First-principles data

Cu4MoNi3 [P-4m2] by GGA-PBEsol => formation energy 0.14 eV per atom
ErS4V [I41/amd] by r²SCAN => formation energy -1.35 eV per atom
BaLu2O2 [I4/mmm] by r²SCAN => formation energy -2.49 eV per atom
Ca4CdPt4Zn [Pmmn], (2,2) superlattice by PET-OMAD-S (machine-learned potential) => formation energy -0.81 eV per atom